| Crystal | Case | Functional | Remark | Result |
|---|---|---|---|---|
| Cu at the Σ5 (001) twist grain boundary in bcc Mo | 1.01 solute atoms per nm² | RPBE | the same calculation in r2SCAN missed its lab check | segregation energy at the most stable site, relative to the most stable site in bulk Mo (negative = bound) -0.74 eV |
| rhenium diffusion along the CSL heterointerface of Mo(110) and Ti-terminated TiN(111) | 14:13 supercell match, relative rotation 0.8°, with the strain (0.2% and -2.7%) applied to TiN | DFT (PBEsol) | the same calculation in r2SCAN missed its lab check; an idealized interface | segregation energy relative to the most stable site in bulk Mo (negative = favourable) -0.30 eV |